formula, case, method, remark, result
reaction TiCpCl3* → TiCl3* + (Cp)* on Si-terminated C54-TiSi2(111), -, r²SCAN+rVV10//rev-vdW-DF2, this method puts whole depositions too far uphill; the surface itself rearranges, ΔE_r (each adsorbed species calculated separately) 0.23 eV
otherwise clean Si(001) 2×1 surface with one substitutional Ga atom dimerised with the first atom, "reaction H* + H* → H2(g) (recombinative desorption) at neighbouring atoms of two dimers in one row (Si-H and Si-H), 2.36 nm² cell", RPBE//r²SCAN+rVV10, not checked against measurements; a bare dimer is flat rather than buckled in some state, "energy change of reaction, final state = separated products 1.68 eV; ΔE_r to the adsorbed product state, prior to desorption 1.93 eV"
the reaction W((CH3)3CN)(N(CH3)2)* → W((CH3)3CN)* + N(CH3)2* on Si-terminated tetragonal WSi2(112), -, optB88-vdW//rev-vdW-DF2, this method puts whole depositions too far uphill, ΔE_r (each adsorbed species calculated separately) 0.00 eV
the reaction CH2* + O* → CH* + OH* on Ru(10-15), -, optB88-vdW//rev-vdW-DF2, not checked against measurements, ΔE_r (each adsorbed species calculated separately) -0.19 eV
MoI* dissociation to Mo* and I* on Mo(110) at a preadsorbed O coverage of 8.0 nm⁻², 1.12 nm² cell, optB88-vdW//rev-vdW-DF2, "this method puts whole depositions too far uphill; the layer rearranges into a higher form than its reference, and a lower one may exist", ΔE_r (each adsorbed species calculated separately) 0.37 eV
the reaction O2* → 2 O* on Rh(111) precovered with 2.0 CH2CHCH2 per nm², 1.01 nm² cell, r²SCAN+rVV10//rev-vdW-DF2, not checked against measurements; the slab's lower magnetic state isn't used, ΔE_r (each adsorbed species calculated separately) -2.87 eV
"Co (0001), bare", "reaction CoCp2 → Co(C5H5)* + C5H5* (CoCp2 = bis(cyclopentadienyl)cobalt) at a full inhibitor layer of aniline (bound by aniline → C6H6N* + ½ H2; 2.0 per nm²), less one molecule per cell,, 1.47 nm² cell", r²SCAN+rVV10, not checked against measurements, ΔE_rxn (separated reactants → adsorbed products) -2.35 eV
IrF6* + Al* → IrF5* + AlF* on the Al/Ir-terminated IrAl(110) surface, -, RPBE//rev-vdW-DF2, this method puts whole depositions too far uphill; the surface itself rearranges, ΔE_r (each adsorbed species calculated separately) -4.06 eV
"H-capped silicon (100)-(2×1) surface, one H on each atom of the dimers", "reaction Si-H* + HfCp2Cl2 → Si-Cl* + HfH(C5H5)2Cl (HfCp2Cl2 = dichlorobis(cyclopentadienyl)hafnium), 1.18 nm² cell", HSE06-D3(BJ)//r²SCAN+rVV10, not checked against measurements, ΔE_rxn (separated reactants → adsorbed products) 0.10 eV; ΔE_r for non-interacting reactants going to non-interacting products 0.72 eV; energy required to desorb the gaseous product 0.62 eV
AlFI(a) → AlI(a) + F(a) on CoAl(110)-Al/Co, -, optB88-vdW//rev-vdW-DF2, this method puts whole depositions too far uphill; a bond is so stretched that an adsorbate may be little more than its pieces, ΔE_r (each adsorbed species calculated separately) 1.24 eV
m-ZrO2(001) surface hydroxylated with 7.5 bridge-bonded OH per nm², "reaction O-H* + O-Hf(NMe2)3* → (O)2Hf(NMe2)2* + HNMe2 (later ligand exchange; following O-H* + Hf(NMe2)4 → O-Hf(NMe2)3* + HNMe2; the grafted Hf is bonded to two O and one OH of the surface), 1.07 nm² cell", HSE06-D3(BJ)//r²SCAN+rVV10, not checked against measurements; other bonds change too, "energy change of reaction, final state = separated products 0.82 eV; ΔE_r to the adsorbed product state, prior to desorption -0.23 eV; energy of desorption of the gaseous product 1.05 eV"
N2H4(ads) → 2 NH2(ads) on HfN(100) with Hf/N termination, -, rev-vdW-DF2, not checked against measurements; the program warned about an electronic state, ΔE_r (each adsorbed species calculated separately) -2.72 eV
low-density SiO2 glass, "reaction Si-O + H2O → Si-OH + H-O of one molecule with one Si-O bond, mean over 3 typical bonds", r²SCAN on r²SCAN+rVV10 geometries, the same calculation in r2SCAN+rVV10 missed its lab check on reaction energies; the glass is a bond-switching model, reaction energy relative to the gas-phase molecule and the pristine glass (negative = exothermic) 0.49 eV
reaction TaH3(Cp)* → TaH2(Cp)* + H* on N-terminated ε-TaN(10-11), -, rev-vdW-DF2, this method puts whole depositions too far uphill, ΔE_r (each adsorbed species calculated separately) -0.50 eV
SiH2F2(a) → SiHF2(a) + H(a) on CoSi(100)-Co/Si, -, rev-vdW-DF2, not checked against measurements, ΔE_r (each adsorbed species calculated separately) -0.20 eV
bare TiN(100), "reaction Ru(tmm)(CO)3 → Ru(tmm)(CO)2* + CO* (Ru(tmm)(CO)3 = tricarbonyl(trimethylenemethane)ruthenium) at a full inhibitor layer of 3-hexyne (bound by hexyne → C6H9* + ½ H2; 2.8 per nm²), 1.78 nm² cell", rev-vdW-DF2//r²SCAN+rVV10, not checked against measurements; its electronic state is in doubt, ΔE_rxn (separated reactants → adsorbed products) 0.70 eV